First-principles data

formula	symmetry	system	functional	remark	vertical emission energy if radiative (electron capture at charge 0) [eV]
monoclinic HfO2	P21/c	Au on Hf's site, net spin 1 μB at charge 0 and 0 μB at charge -1	r²SCAN	one charge is never the lowest (negative U); such energies were too low in their lab check	2.88